Calculated properties

Al2Au2CuHf2Zn (No. 115) was studied in DFT (PBEsol), where its calculated band gap equals 0.00 eV.
Within HSE12, CuGa3P2S2 (No. 115) (lattice fixed to that of CuIn3P2S2) is found to have a calculated band gap of 1.30 eV.
InSb was studied in HSE06 hybrid DFT, where its calculated band gap equals 0.29 eV. Experiment gives it a band gap of 0.18 eV (sphalerite, at Γ).
Within r2SCAN+rVV10, CSi5 (No. 156) (biaxially strained by -0.8% in the (0001) plane) is found to have a calculated band gap of 0.00 eV.
Within HISS+SOC, Al2As3In4Sb3 (No. 156) is found to have a calculated band gap of 0.00 eV.
AlNbTiW (No. 99) (under 5 GPa pressure) was studied in HSE06 hybrid DFT, where its calculated band gap equals 0.00 eV.
Within HSE06 hybrid DFT, Hf2ScZr2 (No. 12) is found to have a calculated band gap of 0.00 eV.
Nb3Ta2V (No. 166) was studied in r2SCAN-L, where its calculated band gap equals 0.00 eV.
Pb4GeSn3 (Cmm2) (+2.4% uniaxial strain along [001]) was studied in DFT-LDA, where its calculated band gap equals 0.00 eV.
CoMg4Pt3Sb4 (No. 215) was studied in HSE06 hybrid DFT, where its calculated band gap equals 0.00 eV.
FGeLaN2 (No. 63) was studied in DD-RSH-CAM, where its calculated band gap equals 3.35 eV.
2H-CuO2Sc (uniaxial strain ∥ [1-100]: -3%) was studied in LDA+U, where its calculated band gap equals 2.76 eV. In the lab, unstrained CuO2Sc (phase not stated) shows a band gap of 3.5 eV.